First-principles data

At the DFT (PBEsol) level, an antimony dopant on a tellurium site in Al2Cu2S3Te in C2 (1 in every 4 substituted) (remark: doubtful) shows an energy of substitution of 1.42 eV.

At the PET-OMat-S (machine-learned potential) level, In substituting for Si (next to 6 Pd and 3 Sc) in ScHfPd4Si2 in Amm2 (1 in 8) shows an energy of substitution of 1.25 eV.